| Formula | Symmetry | Theory | Remark | Lowest optical phonon at the zone centre (negative if imaginary) [cm⁻¹] |
|---|---|---|---|---|
| Al4 Co2 Cu1 | I4/mmm | MACE-MPA-0 (machine-learned potential) | - | 96.31 |
| perovskite YRuO3 | - | MACE-MPA-0 (machine-learned potential) | - | 58.71 |
| Nb1 Rh5 Zr6 | Immm | PET-OMat-S (machine-learned potential) | - | 85.43 |
| Cr2 Mn1 O8 W1 | Cmmm | DFT-PBEsol | not the ground state | 125.2 |
| Al3 Pd4 Zr1 | R-3m | DFT-PBEsol | - | 79.67 |
| HfAuN | R-3m | SevenNet-l3i5 (machine-learned potential) | - | 50.26 |
| Hf2 Zn3 | Cmcm | PET-OMAD-S (machine-learned potential) | - | 55.56 |
| Al1 Ca1 Cu2 | R-3m | DFT-PBEsol | - | 116.0 |
| Al1 Au3 Ga2 | Pmmn | MACE-MPA-0 (machine-learned potential) | - | 28.91 |
| Cu1 In4 Ni1 | P4/mmm | PET-OMat-S (machine-learned potential) | - | 67.24 |
| O3 Sc1 V1 | R-3 | CHGNet 0.3.0 (machine-learned potential) | - | 139.3 |
| Fe4Co5 | I4/mmm | DFT-PBEsol | - | 104.0 |
| Ir1 Nb4 Ti4 | I4/mmm | DFT-PBEsol | - | 80.41 |
| Ag1 Au1 Zr4 | P4/mmm | PET-OMAD-S (machine-learned potential) | - | 58.53 |
| Ag1 Au1 Sc1 Y1 | P4mm | PET-OMAD-S (machine-learned potential) | - | 76.68 |
| Co4 Rh3 | R3m | MACE-MPA-0 (machine-learned potential) | - | 58.52 |